Simulation summary

1. rhombohedral HfLi2MgN7Y2Zr2 (R3m): r2SCAN atomic volume 12 Å3/atom
2. cubic Be6CO12Si4 (I-43m): r2SCAN atomic volume 9 Å3/atom
3. cubic Bi3LuO6 (Ia-3): r2SCAN atomic volume 16 Å3/atom
4. tetragonal AgAlHg2Te4 (I-42m): HSE06 atomic volume 33 Å3/atom